Simulation summary

ωB97M-V//ωB97X-D3(BJ) gives the gas-phase dissociation Si(OtBu)2⁺ → Si(OtBu)⁺ + OtBu (remark: not checked against measurements) a dissociation energy D_0 of 2.58 eV. PBEsol on HSE06 geometries predicts that the vacancy–H complex (v_B–H_i) in h-boron nitride in P6_3/mmc, No. 194 (at the measured lattice, charge 0, spin 1, about C2v symmetry, nucleus: N with 3 B at 1.44 to 1.45 Å, 2.36 Å from the atom with the most spin, mean of 2 alike, the higher in isotropic coupling's size of 2 such) has a ¹⁴N isotropic hyperfine coupling constant of 6.04 MHz, a ¹⁴N anisotropic hyperfine constant b (A∥ = a + 2b) of 1.77 MHz and a spin-up minus spin-down electron count in the atom's Voronoi cell of 0.056 electrons. ωB97M-V//r²SCAN+rVV10 predicts that SiMe(NMe2)3 adsorbed on hydroxylated α-Al2O3(0001), with 15.3 bridging OH per nm² (intact molecule, surface coverage 0.73 nm^-2) (remark: not checked against measurements) has an E_ads (negative for stable adsorption) of -0.91 eV. r²SCAN gives Ga-substituted wurtzite Al0.75Sc0.25N (8.33% cation-site substitution) ((0001) film, -2% biaxial strain, one Al32Sc12Ga4N48 SQS, single-domain) (remark: the same calculation in r2SCAN+rVV10 missed its lab check) an effective piezoelectric coefficient d33,f of a clamped film along the film normal of 4.82 pm/V.